Computed values

When Mg$_{5}$Cd$_{2}$S$_{7}$ (space group R3m, no. 160) is calculated with optB86b-vdW, the calculated E$_{g}$^dir is 2.208 eV.